DFT results

Task: estimate the MACE-MPA-0 (machine-learned potential) result for hexagonal Ga₂CuAuO₄ [#187] (at 4 GPa).
Answer: lowest optical phonon at the zone centre (negative if imaginary) 46.17 cm⁻¹

Task: estimate the DFT (LDA) result for orthorhombic CoW [#51].
Answer: lowest optical phonon at the zone centre (negative if imaginary) 68.02 cm⁻¹

Task: estimate the DFT-PBEsol result for NbTaSi2C4 [P3m1] (-0.8% uniaxial strain along [11-20]).
Answer: lowest optical phonon at the zone centre (negative if imaginary) 73.46 cm⁻¹

Q: What does DFT-PBEsol give for HgCd3STe3 [R3m]?
A: The lowest optical phonon at the zone centre (negative if imaginary) is 20.00 cm⁻¹.

Q: What does CAM-B3LYP+SOC give for rhombohedral TiNa₂TeO₆ [#148]?
A: The lowest optical phonon at the zone centre (negative if imaginary) is 74.18 cm⁻¹.

Q: What does DFT-PBEsol give for orthorhombic ScLa₃S₄ [#65]?
A: The lowest optical phonon at the zone centre (negative if imaginary) is 84.61 cm⁻¹, the electron-phonon coupling constant λ is 0.465 and the electrons' mean free path at 300 K is 5.968 nm.

Task: estimate the optB88-vdW result for LiMg2NTe [P4/mmm].
Answer: lowest optical phonon at the zone centre (negative if imaginary) 139.4 cm⁻¹

Task: estimate the DFT-PBEsol result for rhombohedral Be₃HgS₃Se [#160] (+2% uniaxial strain along [11-20], other dimensions held).
Answer: lowest optical phonon at the zone centre (negative if imaginary) 36.99 cm⁻¹